Calculated properties

crystal & symmetry & method & result & observed \\
\hline
Ag5 Ba2 La1 S6 & C2/m & HSE06@PBE & theoretical band gap 2.4 eV & - \\
Zr (zirconium) & Fm$\bar{3}$m & GGA-PBE & bulk modulus B 90 GPa & Zr (P63/mmc): bulk modulus = 94.7 GPa (300 K, isothermal) \\